formula	case	theory	remark	total ionization cross section at an incident electron energy of 8 eV [Å²]	total ionization cross section at an incident electron energy of 10 eV [Å²]	total ionization cross section at an incident electron energy of 12 eV [Å²]	total ionization cross section at an incident electron energy of 15 eV [Å²]	total ionization cross section at an incident electron energy of 20 eV [Å²]	total ionization cross section at an incident electron energy of 30 eV [Å²]
gaseous Rh(NMe2)2	name: bis(dimethylamido)rhodium	binary-encounter-Bethe (BEB) theory on G0W0 levels//ωB97X-D3(BJ)	not checked against measurements	0.202	1.51	3.11	5.85	11.3	18.8